* KLi3TiS4 (P-43m): at 0 K, r2SCAN+rVV10 maximum rij^S 1.75 pm/V, clamped Pockels figure of merit n³r maximised over direction 10.2 pm/V, maximum clamped n³r/ε (ε along the applied field) 1.94 pm/V
* Be(OH)F (C2): r²SCAN V/N 9 Å³/atom
* SrAlSiH (P3m1): DD-r2SCANH with spin-orbit coupling DD-r2SCANH minimum direct gap minus fundamental gap 0.60 eV
* Li4RuRhSi3 (P3m1): r²SCAN net magnetization 0.0 Bohr magnetons per atom
* CaZn2AsP (P3m1): r²SCAN formation energy -0.8 eV per atom
* CaB2O4 (calcium metaborate) (C2): r²SCAN high-frequency dielectric constant 2.76
* Li3Ni4BeAl6 (R-3m): r²SCAN net magnetization 0.0 Bohr magnetons per atom
* Ba2NI (P63/mmc): r2SCAN+rVV10 formation energy -1.3 eV per atom
* W3Pt (Pm-3n): time-dependent r2SCAN main peak position of the TDDFT energy-loss function 26.8 eV
* CdCl2 (cadmium(II) chloride) (R-3m): TASK calculated TASK lowest direct band gap minus fundamental band gap 0.20 eV
* MgCl2 (magnesium dichloride) (Pnma): HSE06 calculated band gap 6.6 eV [experimental value: MgCl2 (R-3m): band gap = 9.2 eV]
* LiSr2CuAs2 (P-6m2): r2SCAN+rVV10 V/N 23 Å³/atom
* LaRuBH (P4/nmm): GGA-PBEsol electron-phonon resistivity at 300 K along the direction of highest conductivity 107.76 micro-ohm cm, ratio of the resistivity along the least conductive direction to that along the most conductive 4.19, ρph(77 K) from Ziman's resistivity formula 24.52 micro-ohm cm, phonon-limited (1/ρ)(dρ/dT) at T = 300 K 0.37 % per K, electron mean free time in the Drude model at 300 K 4.8 fs, unscreened plasma energy ħω_p calculated with the PBEsol functional 2.67 eV
* LiLaTiO4 (P4/nmm): r²SCAN formation energy -3.3 eV per atom
* Li2Pb2Te3 (P-3m1): r²SCAN formation energy -0.7 eV per atom
* ScOCl (scandium oxide chloride) (Pmmn): r²SCAN high-frequency dielectric constant 3.47